DFT results

- CsLuCdTe3 [Cmcm]: r²SCAN clamped-ion dielectric permittivity ε(∞) 6.09
- lithium tetrafluoroborate [#152]: r²SCAN clamped-ion dielectric permittivity ε(∞) 1.68, lowest optic-mode frequency ω_opt,min 32 1/cm, highest zone-centre vibrational frequency including the LO shift 1162 1/cm, reciprocal effective permittivity for polarons (1/ε∞ − 1/ε0) 0.320